Calculated properties

Ag substituting for Al at the Σ5 (310)[001] symmetric tilt grain boundary in CsCl-type RuAl, one solute atom per 0.84 nm² | RPBE (remark: not checked against measurements) | solute segregation energy to the energetically preferred site from a substitutional site in bulk RuAl (negative if bound): -1.62 eV